First-principles data

MACE-MPA-0 (machine-learned potential) gives hexagonal AuScO₂(10-10) (P6₃/mmc, no. 194) (11.2 Å thick) a surface energy σ of 0.8 J/m2.
PBEsol gives a Co-for-Ni substitution (Co_Ni) (14-fold site) in cubic Mg₃Ni₂₀B₆ (Fm-3m, no. 225) (1 in every 20 substituted) a substitution energy E_sub of 0.4 eV.
LDA predicts that a P-for-Si substitution (P_Si) (site 4 of 5) in rhombohedral ordered Sn₀.₃₇₅Si₀.₆₂₅ (R3m, no. 160) (+1.6% biaxial strain in the (0001) plane, 1/20 doping) has a density of states within about 0.4 eV of the Fermi energy of 0.116 states/eV per atom.
WC gives cubic ordered Al₀.₇₅In₀.₂₅P (P-43m, no. 215) a bulk modulus of 80 GPa.
PBEsol gives orthorhombic ordered Hf₀.₂Ti₀.₈N (Immm, no. 71) a density of states within about 0.2 eV of the Fermi energy of 0.415 states/eV per atom.
PBEsol gives cubic ordered Ta₀.₅Nb₀.₅ (Pm-3m, no. 221) a volume per atom of 18 A^3/atom.
PBEsol gives lonsdaleite-type elemental tin a density of states within about 0.4 eV of the Fermi energy of 0.108 states/eV per atom.
HSE06 gives Zn2SeTe (P3m1) a computed E_gap of 1.5 eV. In the lab, ZnSe0.5Te0.5 (alloy, F-43m) shows a band gap of 2.12 eV.
PBE gives a C-for-N substitution (C_N) (next to 4 Ta and 2 W) in orthorhombic TaWN₂ (Pmc2₁, no. 26) (6.25% C substitution) a unit-cell parameter a of 2.886 Å, a b of 5.842 Å, a cell parameter along the c axis of 5.059 Å, an avg. dopant–NN distance (6 neighbors) of 2.221 Å and a per-atom volume change ΔV/V_0 of 0.154 %.
rev-vdW-DF2 predicts that tetragonal ordered Hf₀.₅Zr₀.₅C(110) (P4/mmm, no. 123) (6.9 Å thick) (remark: doubtful: it includes the strain energy of another functional's geometry) has a surface energy σ of 2.0 J/m2.
PET-OMAD-S (machine-learned potential) predicts that Pb2Sn2Se3S (I4/mmm) has a bulk modulus of 51 GPa.
PBEsol gives tetragonal IrCoAl₂ (P4/mmm, no. 123) an E_f of -0.8 eV per atom.